DFT results

TlGaF6 (R-3), on the lattice of InGaF6 / DFT-PBEsol / isotropic shear modulus μ (Hill approximation): 24.01 GPa / isotropic Young's modulus in the Voigt–Reuss–Hill (VRH) scheme: 58.21 GPa / C11: 59.42 GPa / C12: 2.08 GPa / C13: 32.76 GPa
C3Ta3W2Zr (P3m1) / MACE-MPA-0 (machine-learned potential) (remark: doubtful: the cell is unstable against strain in DFT) / isotropic shear modulus μ (Hill approximation): 88.99 GPa / isotropic Young's modulus in the Voigt–Reuss–Hill (VRH) scheme: 238.8 GPa / C11: 434.2 GPa / C12: 165.0 GPa / C13: 163.7 GPa / C33: 407.6 GPa